DFT results

1. α-Zr₂N₂S: r²SCAN theoretical direct band gap 1.961 eV
2. ordered Mg₀.₅Zn₀.₅Se₀.₃₇₅S₀.₆₂₅ [P1]: HSE aggregate compressional wave velocity V_P 5.196 km/s, transverse wave speed c_T in a polycrystalline solid 2.627 km/s, Θ_D (elastic) 310.3 K
3. scandium oxysulfide [P3̄m1]: LAK theoretical direct band gap 3.603 eV
4. Y₂HfAs₃ [P3̄m1]: r²SCAN c-axis resistivity–mean free path product 44.35 10⁻¹⁶ Ω m²